Computed values

[r²SCAN+rVV10] freestanding (101)-oriented tetragonal HfO2 (P42/nmc) thin film with a thickness of 6 cation layers, indices referred to a 3.6 × 3.6 × 5.2 Å cell, clean surfaces, 2 La substituting for Hf and 1 O vacancy per 45 Å² surface cell, dopants in the second cation layer from the surface (remark: not checked against measurements; the doped film is only metastable): mean effective coordination number of La = 7.7, mean bond length of La = 2.422 Å, mean Bader charge of La = 2.14 e, shortest distance from La to La = 3.55 Å, shortest distance from La to O vacancy = 3.99 Å, mean change in the bond vectors far from the dopants = 0.05 Å
[r²SCAN+rVV10] freestanding (101)-oriented tetragonal ZrO2 (P42/nmc) thin film with a thickness of 6 cation layers, indexed on a 3.6 × 3.6 × 5.2 Å cell, bare, doped with 1 La for Zr and 1 interstitial H per 45 Å² cell, dopants in the outermost cation layer (remark: not checked against measurements): mean effective coordination number of La = 7.0, mean bond length of La = 2.462 Å, mean Bader charge of La = 2.19 e, shortest distance from La to H = 3.79 Å, mean change in the bond vectors far from the dopants = 0.03 Å